Calculated properties

At the r2SCAN+SOC level, the (100) face of PtTi2 (No. 139) (7.8 Å thick layer) shows a density of states within about 0.2 eV of the Fermi energy of 0.996 states/eV per atom.
According to DFT-HSE06, the (100) face of Pd7V5 (No. 12) (4.1 Å thick layer) (remark: doubtful: the cells may be in different spin or electronic states, so their differences needn't come from the stated change) has a density of states within about 0.2 eV of the Fermi energy of 0.305 states/eV per atom.
According to rVV10, a sheet of Hf3Ta2S2Se8 (Cm) (2 layers) has a density of states within about 0.2 eV of the Fermi energy of 0.376 states/eV per atom.
According to DFT-r2SCAN, the (010) surface of Hf5C4N (Immm) (9.2 Å film) has a density of states within about 0.2 eV of the Fermi energy of 0.182 states/eV per atom.
According to HISS, the (100) face of GaAg2Sr2 (No. 15) (10.0 Å thick layer) has a density of states within about 0.2 eV of the Fermi energy of 0.495 states/eV per atom.
At the DFT-PBEsol level, the (110) face of RhMoTaTi (No. 216) (8.8 Å thick layer) shows a density of states within about 0.2 eV of the Fermi energy of 0.682 states/eV per atom.
According to DFT-PBEsol, CuRh3 (No. 187) has a density of states within about 0.2 eV of the Fermi energy of 1.447 states/eV per atom, an average Fermi velocity of 3.169 10⁵ m/s, a Hill shear modulus of 104.7 GPa, a VRH Young's modulus of 276.2 GPa, a stiffness matrix element C11 of 436.2 GPa and a stiffness matrix element C12 of 171.9 GPa.
According to DFT-HSE06, the (100) face of Co2CaSiP (No. 107) (5.7 Å thick layer) has a density of states within about 0.2 eV of the Fermi energy of 0.296 states/eV per atom.